Computed values

zinc blende AlN, biaxially strained by +3% in the (001) plane / DFT-r2SCAN / lowest q = 0 optical phonon frequency ν_opt (minus sign if imaginary): 623.1 cm^-1 / average lattice thermal conductivity at room temperature: 264.7 W/(m K) / κ_lat ⊥ c at room temperature: 270.1 W/(m K) / lattice thermal conductivity κ_L along c at room temperature: 253.8 W/(m K) / directionally averaged lattice thermal conductivity at room temperature without isotope scattering: 265.1 W/(m K) [observed: AlN (P63mc): thermal conductivity = 2.5 W/(cm K), or 250 W/(m K) (single crystal, 300 K, grown by sublimation); unstrained AlN (P63mc): thermal conductivity = 260 W/(m K) (ceramic, >99.8% purity), thermal conductivity = 170 W/(m K) (manufacturer's data)]
HfSn2O6 [P-31m], +2.4% uniaxial strain along [0001] / r2SCAN+D3(BJ) / lowest q = 0 optical phonon frequency ν_opt (minus sign if imaginary): 106.2 cm^-1 / direction-averaged optical dielectric constant: 4.193 / zero-frequency electronic refractive index (directional average): 2.048 / optical birefringence (extraordinary minus ordinary): -0.044